Calculated properties

an extra F atom in amorphous Ta4N, in one cell, at the most stable site, with nearby atoms Ta 2.04, Ta 2.35, Ta 2.40 Å away, without zero-point energy; DFT (r2SCAN) (remark: not checked against measurements; a learned potential made the glass); solution energy per atom at the most stable site relative to F2 gas -3.53 eV
additional Cl atom in a-Ru80P20, no ZPVE, mean of per-cell values; PBEsol on rescaled r²SCAN geometries (remark: not checked against measurements; a most stable site has a host atom moved to another place, and a lower one may have been missed; a site's energy may be too low, if the glass itself settled; a learned potential made the glass); solution energy per atom at the most stable site relative to Cl2 gas 1.45 eV
additional S atom in a-TiSi, single cell, lowest-energy configuration, local environment Ti (2.39, 2.41, 2.45, 2.46, 2.46, 2.48 Å), no ZPE; DFT (r2SCAN) (remark: not checked against measurements; a site's energy may be too low, if the glass itself settled; a most stable site has a host atom moved to another place, and a lower one may have been missed; a learned potential made the glass); dissolution energy per atom from gaseous triplet S2 at the most stable site -2.23 eV
additional Br atom in a-Ti42Si8N50, in one cell, at the most stable site, with nearby atoms Ti 2.53, Ti 2.61, Ti 2.65, N 2.80, Ti 2.81 Å away, without zero-point energy; PBEsol on rescaled r²SCAN geometries (remark: not checked against measurements; the glass itself settled at a site, which makes this unsure; a cell of the glass isn't fully settled; a most stable site has a host atom moved to another place, and a lower one may have been missed; a learned potential made the glass); solution energy per atom at the most stable site relative to Br2 gas -1.56 eV
an extra O atom in amorphous Ta39Al14N47, in one cell, at the most stable site, with nearby atoms Al 1.82, Ta 2.08, Ta 2.15, Ta 2.17 Å away, without zero-point energy; PBEsol on rescaled r²SCAN geometries (remark: not checked against measurements; the glass itself settled at a site, which makes this unsure; a most stable site has a host atom moved to another place, and a lower one may have been missed; a learned potential made the glass); dissolution energy per atom from gaseous triplet O2 at the most stable site -4.53 eV
additional S atom in a-WN, in one cell, at the most stable site, with nearby atoms W 2.50, W 2.52, W 2.53, W 2.59, N 2.63, W 2.65, N 2.70, W 2.77, N 2.80 Å away, without zero-point energy; DFT (r2SCAN) (remark: not checked against measurements; a learned potential made the glass); dissolution energy per atom from gaseous triplet S2 at the most stable site -1.05 eV
additional H atom in a-Ru70Ta30, in one cell, at the most stable site, with nearby atoms Ru 1.79, Ru 1.88, Ta 2.11, Ta 2.24 Å away, without zero-point energy; RPBE on rescaled r²SCAN geometries (remark: the same calculation in r2SCAN missed its lab check on diffusion barriers; a learned potential made the glass); solution energy per atom at the most stable site relative to H2 gas 0.05 eV
additional Br atom in a-MoN, in one cell, at the most stable site, with nearby atoms Mo 2.49, Mo 2.54, Mo 2.57, N 2.64, Mo 2.81, N 2.83, N 2.83, N 2.86 Å away, without zero-point energy; RPBE on rescaled r²SCAN geometries (remark: not checked against measurements; the glass itself settled at a site, which makes this unsure; a most stable site has a host atom moved to another place, and a lower one may have been missed; a learned potential made the glass); solution energy per atom at the most stable site relative to Br2 gas 0.89 eV
additional Cl atom in a-Ta75Si25, no ZPVE, mean of per-cell values; RPBE on rescaled r²SCAN geometries (remark: not checked against measurements; a most stable site has a host atom moved to another place, and a lower one may have been missed; the glass itself settled at a site, which makes this unsure; a learned potential made the glass); solution energy per atom at the most stable site relative to Cl2 gas 1.16 eV
additional O atom in a-Mo36Si18N46, in one cell, at the most stable site, with nearby atoms Si 1.65, Mo 2.03, Mo 2.08 Å away, without zero-point energy; DFT (r2SCAN) (remark: not checked against measurements; a learned potential made the glass); dissolution energy per atom from gaseous triplet O2 at the most stable site -3.41 eV
additional N atom in a-Ru80P20, most favorable site in a single supercell, 1.91, 1.91, 1.95 and 1.99 Å from nearby Ru atoms, zero-point energy not included; RPBE on rescaled r²SCAN geometries (remark: not checked against measurements; a learned potential made the glass); solution energy per atom at the most stable site relative to N2 gas 0.71 eV
an extra C atom in amorphous Ru80P20, in one cell, at the most stable site, with nearby atoms Ru 1.94, Ru 1.98, Ru 2.05, Ru 2.10, Ru 2.15, Ru 2.37 Å away, without zero-point energy; PBEsol on rescaled r²SCAN geometries (remark: not checked against measurements; a learned potential made the glass); solution energy at the most stable site per atom, relative to diamond 0.54 eV
additional B atom in a-Ru50Ta50, in one cell, at the most stable site, with nearby atoms Ru 2.08, Ru 2.14, Ru 2.18, Ta 2.31, Ru 2.50, Ta 2.59, Ta 2.61, Ta 2.67 Å away, without zero-point energy; DFT (r2SCAN) (remark: not checked against measurements; a learned potential made the glass); lowest-energy-site solution energy per atom vs. α-rhombohedral B -1.32 eV
additional O atom in a-TiB2, in one cell, at the most stable site, with nearby atoms B 1.47, Ti 1.96, Ti 1.97, Ti 2.04 Å away, without zero-point energy; RPBE on rescaled r²SCAN geometries (remark: not checked against measurements; a learned potential made the glass); dissolution energy per atom from gaseous triplet O2 at the most stable site -2.95 eV
an extra N atom in amorphous Ir45Ta55, mean over cells, without zero-point energy; PBEsol on rescaled r²SCAN geometries (remark: not checked against measurements; a learned potential made the glass); solution energy per atom at the most stable site relative to N2 gas -2.80 eV
additional F atom in a-W2N, most favorable site in a single supercell, 2.14, 2.19, 2.46 and 2.70 Å from nearby W atoms, zero-point energy not included; DFT (r2SCAN) (remark: not checked against measurements; a cell of the glass isn't fully settled; a most stable site has a host atom moved to another place, and a lower one may have been missed; a learned potential made the glass); solution energy per atom at the most stable site relative to F2 gas -3.36 eV
additional B atom in a-Ti37Al27C36, in one cell, at the most stable site, with nearby atoms C 1.63, Ti 2.32, Ti 2.35, Ti 2.36, Ti 2.38, Ti 2.43, Ti 2.48 Å away, without zero-point energy; PBEsol on rescaled r²SCAN geometries (remark: not checked against measurements; a most stable site has a host atom moved to another place, and a lower one may have been missed; a learned potential made the glass); lowest-energy-site solution energy per atom vs. α-rhombohedral B -0.78 eV
an extra B atom in amorphous Ti35Si22N43, in one cell, at the most stable site, with nearby atoms N 1.48, Si 2.05, Si 2.14, Ti 2.26, Ti 2.33, Ti 2.52, Ti 2.88 Å away, without zero-point energy; PBEsol on rescaled r²SCAN geometries (remark: not checked against measurements; a learned potential made the glass); lowest-energy-site solution energy per atom vs. α-rhombohedral B 0.03 eV
additional N atom in a-Ti35Al15N50, in one cell, at the most stable site, with nearby atoms Al 1.84, Ti 1.89, Ti 2.06, Ti 2.26, Ti 2.40 Å away, without zero-point energy; PBEsol on rescaled r²SCAN geometries (remark: not checked against measurements; a learned potential made the glass); solution energy per atom at the most stable site relative to N2 gas -2.41 eV